Calculated properties

Hg6(PF6)Te4F3 [R3] by r2SCAN -> electronic permittivity by r2SCAN 3.43
Cs2S2O7 [P1, no. 1], gap: HSE06, wavelength: 589, thickness: 500 by PBEsol with independent particles and HSE06's gap, at 589 nm -> refractive index at 589 nm, if that lies below the direct gap 1.56, birefringence at 589 nm, if that lies below the direct gap 0.011
MgMn2H [I-4m2, no. 119] by r2SCAN -> spin polarisation of the current 43 %, lowest plasma frequency of any direction 3.39 eV, highest plasma frequency of any direction 5.27 eV, resistivity times mean free path 14.0 10⁻¹⁶ Ω m², resistivity times mean free path, along the best axis 11.6 10⁻¹⁶ Ω m², resistivity times mean free path, along the worst axis 24.3 10⁻¹⁶ Ω m²
MoP2 [Cmc21] by r2SCAN -> volume 15 Å³/atom
LiInI [C2/m, no. 12] by r²SCAN+rVV10 -> volume 29 Å³/atom
RuIr [P-6m2, no. 187] by r2SCAN -> volume 14 Å³/atom
TlScS2 [P63/mmc, no. 194] by r2SCAN -> net magnetic moment 0.0 μB/atom
ZnSe6 [C2, no. 5] by r²SCAN+rVV10 -> difference 1/ε∞ − 1/ε0 behind the cooling 0.0198
rock-salt MnTe [Fm-3m, no. 225] by HSE06 -> calculated band gap 0.9 eV; vs measured: MnTe (hexagonal, P63/mmc): optical gap 1.25 eV (300 K, optical absorption and reflection)
Nb4TcTe4 [I4/m, no. 87] by r2SCAN -> density 7.84 g/cm³, energy above competing phases 99 meV/atom, cohesive energy 4.99 eV/atom, states at Fermi level 0.66 per eV per atom
BaOsGe3 [I4mm] by r2SCAN -> net magnetic moment 0.0 μB/atom
MgCoRhO4 [Imma] by DD-r²SCANH with spin-orbit coupling -> calculated band gap 3.0 eV
KNaTe2 [P63/mmc, no. 194] by r²SCAN+rVV10 -> lowest optical vibration at Γ 12 cm⁻¹, highest vibration at Γ, with the longitudinal shift 186 cm⁻¹
Tl2SnS3 [C2/m] by r2SCAN -> electronic permittivity 7.60
CsBi2Br7 [P-1] by strained cells' levels (r²SCAN, without spin-orbit coupling) -> holes' deformation potential 1.3 eV
CsLuF4 [P21/c, no. 14] by HSE06 -> calculated least direct gap 8.06 eV